DFT results

Task: estimate the rSCAN result for AcAuTeO6 (space group P312) (on the lattice of AcCuTeO6) (remark: doubtful: a missing or small moment may come from starting with too little spin, or none).
Answer: mean density of states in a window of roughly ±0.2 eV centred on E_F 0.897 states/eV per atom

Q: What does SevenNet-l3i5 (machine-learned potential) give for Nb5Mo4Co (space group P4/mmm, No. 123)?
A: The formation energy is -0.11 eV/atom.